{"compound": "YInO3", "space_group": "R-3c", "system": "holes", "method": "HSE06 + SOC", "Seebeck coefficient at 900 K (doping 1e+18 per cm³) [μV/K]": 819, "Seebeck coefficient at 900 K (doping 1e+19 per cm³) [μV/K]": 620, "Seebeck coefficient at 900 K (doping 1e+20 per cm³) [μV/K]": 422, "Seebeck coefficient at 900 K (doping 1e+21 per cm³) [μV/K]": 224}
{"compound": "CaPtGe₂", "space_group": "Immm", "system": "CB electrons", "method": "r2SCAN + SOC", "remark": "The undoped crystal's own electrons and holes change the coefficient by 10 μV/K or more up to 10²⁰ per cm³ at 300 K, up to 10²¹ at 600 K and up to 10²¹ at 900 K, and the second set's often at heavier doping and lower temperature too. Those values hang on the overlap, and on giving electrons and holes the same relaxation time. HSE06 gives these bands no gap", "Seebeck coefficient at 900 K (doping 1e+18 per cm³) [μV/K]": -14, "Seebeck coefficient at 900 K (doping 1e+19 per cm³) [μV/K]": -14, "Seebeck coefficient at 900 K (doping 1e+20 per cm³) [μV/K]": -14, "Seebeck coefficient at 900 K (doping 1e+21 per cm³) [μV/K]": -11}
{"compound": "Ca₅As₄", "space_group": "Cmce", "system": "CB electrons", "method": "r2SCAN + SOC", "remark": "The undoped crystal's own electrons and holes change the coefficient by 10 μV/K or more up to 10¹⁹ per cm³ at 600 K and up to 10²⁰ at 900 K, and the second set's often at heavier doping and lower temperature too. Those values hang on the gap, and on giving electrons and holes the same relaxation time. r2SCAN usually makes a gap too narrow. HSE06 gives these bands a gap of 0.80 eV", "Seebeck coefficient at 900 K (doping 1e+18 per cm³) [μV/K]": -83, "Seebeck coefficient at 900 K (doping 1e+19 per cm³) [μV/K]": -166, "Seebeck coefficient at 900 K (doping 1e+20 per cm³) [μV/K]": -347, "Seebeck coefficient at 900 K (doping 1e+21 per cm³) [μV/K]": -174}
{"compound": "rhombohedral GeSb₂Te₄", "system": "hole transport", "method": "r2SCAN + SOC", "remark": "The undoped crystal's own electrons and holes change the coefficient by 10 μV/K or more up to 10¹⁸ per cm³ at 300 K, up to 10¹⁹ at 600 K and up to 10²⁰ at 900 K, and the second set's often at heavier doping and lower temperature too. Those values hang on the gap, and on giving electrons and holes the same relaxation time. r2SCAN usually makes a gap too narrow. HSE06 gives these bands a gap of 0.21 eV", "Seebeck coefficient at 900 K (doping 1e+18 per cm³) [μV/K]": 51, "Seebeck coefficient at 900 K (doping 1e+19 per cm³) [μV/K]": 100, "Seebeck coefficient at 900 K (doping 1e+20 per cm³) [μV/K]": 209, "Seebeck coefficient at 900 K (doping 1e+21 per cm³) [μV/K]": 93}